Calculated properties

With DFT (r2SCAN), we obtain for titanium nitride (Ti29N35) in I4/m a formation energy of -1.77 eV/atom.

Calculations on GeTe (germanium telluride) in R-3m with r2SCAN+rVV10 yield a formation energy of -0.07 eV/atom. As measured, GeTe (R3m) has a formation enthalpy of -7.8 kcal/mol (298 K).

Calculations on SrY4Si3O13 in P21/m with DFT (r2SCAN) yield a formation energy of -3.56 eV/atom.

Calculations on ordered NaAgGa0.5Al1.5O4 in P1 with hybrid DFT (HSE06) yield a formation energy of -2.14 eV/atom.

With r2SCAN+rVV10, we obtain for K2Ni(CN)2 in P42/mnm a formation energy of -0.25 eV/atom.

With r2SCAN+rVV10, we obtain for LiCl·H2O in Cmcm a formation energy of -1.47 eV/atom. Experimentally, LiCl(H2O)1 (phase not stated) has a formation enthalpy of -170.31 kcal/mol, or -1.4771 eV/atom (298 K).

Calculations on Hf2Si (dihafnium silicide) in I4/mcm with DFT (r2SCAN) yield a formation energy of -0.79 eV/atom. Experimentally, it has a formation enthalpy of -190 kJ/mol (298 K).

With DFT (r2SCAN), we obtain for intermetallic FeCo3Ga2 in P4/mmm a formation energy of -0.20 eV/atom.

Calculations on thallium yttrium scandium telluride (Tl2YScTe4) in R-3m with r2SCAN+rVV10 yield a formation energy of -1.16 eV/atom.

With DFT (r2SCAN), we obtain for Ni3In2Si3O12 in Pnma a formation energy of -2.15 eV/atom.

With DFT (r2SCAN), we obtain for chromium gold boride (Cr2AuB2) in I-4m2 a formation energy of -0.25 eV/atom.

Calculations on BaPd7ClF15 in Pm with r2SCAN0 yield a formation energy of -1.90 eV/atom.

With r2SCAN+rVV10, we obtain for zirconium titanium carbide (ZrTi2C3) in P-3m1 a formation energy of -0.96 eV/atom.

With r2SCAN+U, we obtain for Cs8Mo3AsO16 in P-1 (without spin polarization) a formation energy of -2.08 eV/atom.

With r2SCAN+rVV10, we obtain for intermetallic CsAg in Pm-3m a formation energy of 0.14 eV/atom.

Calculations on LaBi26MnSe18S3 in R3 with r2SCAN+rVV10 yield a formation energy of -0.41 eV/atom.

With DFT (r2SCAN), we obtain for Ga6SbIO14F2 in C2/m a formation energy of -1.75 eV/atom.

Calculations on Ta16Au3Ge3C8 in Imm2 with DFT (r2SCAN) yield a formation energy of -0.53 eV/atom.

With DFT (r2SCAN), we obtain for chromium gold silicide (Cr3Au2Si6) in Immm a formation energy of -0.09 eV/atom.

With DFT (r2SCAN), we obtain for CaGe(BO3)2 in R-3c a formation energy of -2.59 eV/atom.

Calculations on V9Hg2B16 in R-3m with DFT (r2SCAN) yield a formation energy of -0.68 eV/atom.

With r2SCAN+D4, we obtain for graphane (CH) in P-3m1 a formation energy of -0.11 eV/atom.

With hybrid DFT (HSE06), we obtain for calcium tin nitride (CaSnN2) in Pna21 a formation energy of -0.42 eV/atom.

Calculations on intermetallic Mn9Cu2Al5 in P4mm with DFT (r2SCAN) yield a formation energy of -0.21 eV/atom.